DFT results

Formula & Space group & Case & Functional & Result \\
\hline
CuSbCl$_{2}$I$_{2}$ & P3m1 & at 3 gigapascals & PBE+D3(BJ) & D$_{calc}$ 5.558 g cm⁻³; average nearest-neighbor distance 2.757 Å; mean Cu-site bond distance (CN = 3) 2.672 Å \\
B$_{5}$N$_{2}$Sb$_{3}$ & Imm2 & - & PBE & calculated energy gap 0.00 eV \\
Mg2LiNi3In2 & P-4m2 & - & MACE-MPA-0 (machine-learned potential) & volume 15.4 Å³ per atom \\
AuCu3-type Pd$_{3}$Sc & - & - & LDA & density of states within about 0.2 eV of the Fermi energy 0.712 states/eV per atom; average electron speed at the Fermi level 3.595 10⁵ m/s; isotropic shear modulus μ (Hill approximation) 77.68 GPa; isotropic Young's modulus in the Voigt–Reuss–Hill (VRH) scheme 205.0 GPa; stiffness matrix element C11 255.1 GPa; stiffness matrix element C12 156.1 GPa \\